Simulation summary

* IrSnSe$_{4}$ (#12): rVV10 (remark: without LO-TO splitting) highest Γ-point phonon frequency 199 cm^-1
* Yb2BiTe (R-3m): rVV10+U (remark: doubtful: it relaxed to a cell whose proportions differ from the given one's by over 8%) density of states within about 0.2 eV of the Fermi energy 0.414 states/eV per atom, mean Fermi speed 4.987 10⁵ m/s
* RhBiSe (P213), on the lattice of RhSbSe: r2SCAN lowest ω$_{opt}$(Γ) (< 0 if imaginary) 82.36 cm^-1
* HgBeZnTe3 (P3m1): HSE12s calculated energy band gap 1.52 eV
* CaMgTe$_{2}$ (#123): revM06 (remark: doubtful: it includes the strain energy of another functional's geometry) alloy formation enthalpy from the Fm$\bar{3}$m parent compounds CaTe and MgTe 62.11 meV/atom
* BaSrLaRuO$_{6}$ (#146): LDA (remark: not the ground state) magnetic moment per atom 0.30 μB/atom
* TaFePtPd (#119), -1% biaxial strain in the (001) plane: PBEsol+DMFT calculated energy band gap 0.00 eV
* BaIrO$_{2}$ (#63): r2SCAN ΔH$_{f}$ -1.76 eV/atom